formula	symmetry	functional	lattice parameter along the a axis [Å]	c lattice constant [Å]	density ρ [g/cc]	mean nearest-neighbor separation [Å]
MnSn	P6/mmm	r2SCAN	5.380	4.540	7.601	2.710